Computed values

Within GFN1-xTB (tight binding), GaAl$_{4}$As$_{2}$P$_{3}$ (space group P1) is found to have an energy of mixing from GaAl4As5 and GaAl4P5 in the I-4 structure of -27.84 meV/atom.
Within PBE, GaAl$_{4}$As$_{4}$P (space group I-4) (remark: doubtful: it includes the strain energy of another functional's geometry) is found to have an energy of mixing from GaAl4As5 and GaAl4P5 in the I-4 structure of -0.619 meV/atom.